DFT results

With PBEsol on HSE06 geometries, we obtain for the complex formed by a vacant B site and B-site Si (Va_B–Si_B) in zinc-blende BN (charge state +1, total spin 3/2, point group approx. Cs) a net spin on all the B atoms of 0.06 electrons, a net spin on all the N atoms of 2.93 electrons and a net spin on all the Si atoms of 0.01 electrons.